- Ti2ZnAl (P4/mmm), neutral Al vacancy, 32-atom cell: DFT-PBEsol density of states within about 0.4 eV of the Fermi level 0.983 states/eV per atom
- Pd2B (#58), Mo on the Pd site (Mo_Pd), 1-in-16 replacement: DFT-r2SCAN density of states within about 0.4 eV of the Fermi level 0.337 states/eV per atom
- TaMo8 (I4/mmm), (110) surface, 13.3 Å film: HSE12s work function 4.54 eV
- Ni3Cu2Ga (P-3m1), (11-20) surface, 7.9 Å film: DFT-PBEsol surface energy 1.95 J/m2
- Zr2Ti2BiSb (I4mm): DFT-PBEsol formation energy -0.52 eV/atom
- Cd2Hg2ZnS5 (#119), (100)-oriented surface, 4.0 Å thick layer: DFT (LDA) computed band gap 1.95 eV
- BeZn4S3Te2 (#160), (11-20)-oriented surface, 5.9 Å thick layer: DFT-HSE06 surface energy 0.20 J/m2
- MnFeNi14 (#123), neutral Ni-site vacancy (V_Ni) (site 1 of 5), simulation box of 32 atoms: DFT-r2SCAN density of states within about 0.4 eV of the Fermi level 0.891 states/eV per atom, spin polarisation near the Fermi level -66.17 %, net spin moment of the cell 31.68 μB, largest spin moment on one atom 3.509 μB
- Mg2Pt5Sb (Pbam), neutral Mg-on-Sb antisite, 32-atom cell: DFT-r2SCAN density of states within about 0.4 eV of the Fermi level 0.257 states/eV per atom
- antimony selenobromide (#156): DFT (LDA) volume 28.1 Å³/atom
- Pt2Ni5 (#12), (100)-oriented surface, 4.0 Å thick layer: DFT-PBEsol mean distance to the nearest neighbour 2.415 Å, distance between the film's outermost nuclei 3.140 Å, shortest distance between two atoms 2.329 Å
- Co2Zr2TiGe4 (Cm): PET-OMat-S (machine-learned potential) volume 16.0 Å³/atom
- Ta2TiNb3Pt2 (#5): DFT (LDA) (remark: doubtful: it includes the strain energy of another functional's geometry) formation energy -0.47 eV/atom
- Sc4AuSeS2 (#10): r²SCAN-L density of states within about 0.4 eV of the Fermi level 0.597 states/eV per atom
- Zr3FeAl3Si2 (#189), (10-10)-oriented surface, 17.1 Å thick layer: DFT-PBEsol density of states within about 0.2 eV of the Fermi level 0.571 states/eV per atom
- strontium tungstate (#15), Si on the W site (Si_W), 1-in-4 replacement: DFT-r2SCAN lattice constant a 7.609 Å, lattice constant b 11.98 Å, lattice constant c 5.379 Å, mean distance from the doped site to its 4 nearest neighbours 1.630 Å, change in volume per atom -1.292 %
- wolframite-type magnesium tungstate, Co on the W site (Co_W), doped with 25% cobalt: TASK net spin moment of the cell 3.003 μB, largest spin moment on one atom 1.404 μB
- Zr2IrPtSi2 (Pmn21), (100) surface, 3.9 Å film: SCAN+rVV10 (remark: doubtful: the average over energy may be far from the value at the Fermi level itself, and can even change the other way) density of states within about 0.2 eV of the Fermi level 0.787 states/eV per atom
- VMo2CrN4 (#156): DFT-r2SCAN density of states within about 0.4 eV of the Fermi level 0.394 states/eV per atom
- In3Ga4P6As (#8), neutral As-on-Ga antisite defect (As_Ga) (site 4 of 4), relative to the pure elements, supercell of 28 atoms: DFT-HSE06 (remark: doubtful: it includes the strain energy of another functional's geometry) formation energy 2.78 eV
- La6Ag5Al, (010) film, about 8 Å thick ({110} on the underlying cubic axes), with Au for the outermost Ag: DFT-PBEsol density of states within about 0.2 eV of the Fermi level 0.934 states/eV per atom
- TiFeCuAl (#216), (110)-oriented surface, 8.3 Å thick layer: PET-OMat-S (machine-learned potential) surface energy 1.80 J/m2
- BaPtTe (P63/mmc), neutral O interstitial, 24-atom cell: DFT-HSE06 computed gap between filled and empty levels 0.000 eV
- Ti5In2 (#12), Cd on the In site (Cd_In), 1-in-8 replacement: GAM (remark: doubtful: it includes the strain energy of another functional's geometry) substitution energy 0.78 eV
- MgWRh2 (#123), (110)-oriented surface, 10.1 Å thick layer: WC density of states within about 0.2 eV of the Fermi level 0.614 states/eV per atom
- L12 MnPt3 (Pm-3m): HSE12s density of states within about 0.4 eV of the Fermi level 0.471 states/eV per atom, spin polarisation near the Fermi level 7.69 %, largest spin moment on one atom 4.429 μB; vs lab value: ordered moment = 3.64 μB (Cu3Au type, for Mn)
- CaNi3Si2 (#191), neutral Si-site vacancy (V_Si), simulation box of 36 atoms: DFT-r2SCAN mean outward shift of the defect site's first shell of neighbours 0.017 Å, largest shift of a host atom 0.172 Å
- NiCuAl (#63), (001)-oriented surface, 7.6 Å thick layer: DFT (LDA) (remark: doubtful: it includes the strain energy of another functional's geometry) surface energy 2.24 J/m2
- Sc2PdAg (#123), neutral Sc-on-Ag antisite defect (Sc_Ag), simulation box of 32 atoms: DFT-r2SCAN mean outward shift of the defect site's first shell of neighbours 0.086 Å, largest shift of a host atom 0.178 Å
- Cu2ZnSiO4 (#12): DFT-HSE06 lattice constant a 11.35 Å, lattice constant b 2.829 Å, lattice constant c 5.247 Å, density 5.666 g/cm³, mean distance to the nearest neighbour 1.838 Å, β of the conventional cell 97.97 °
- SnGe5C2 (#8), Si on the C site (Si_C) (next to 2 Ge and 2 Sn), 1-in-8 replacement: DFT-PBEsol (remark: doubtful: it relaxed to a cell whose proportions differ from the given one's by over 8%) density of states within about 0.4 eV of the Fermi level 0.079 states/eV per atom
- Zr3NbSi4C8 (#6), neutral Si-site vacancy (V_Si) (site 4 of 4), simulation box of 32 atoms: rev-vdW-DF2 (remark: doubtful: the average over energy may be far from the value at the Fermi level itself, and can even change the other way) density of states within about 0.4 eV of the Fermi level 0.223 states/eV per atom